Simulation summary

compound; space group; case; theory; result
monoclinic Si1 Te1; C2; freestanding sheet, 1 layer; HSE06+D3; energy of cleavage 0.2 J/m2
CuInCrS4; Imma; -; PBEsol+DMFT; "highest long-lived on-site d-electron moment in the paramagnetic (PM) phase 3.052 μ_B; largest instantaneous d-shell magnetic moment 3.297 μ_B"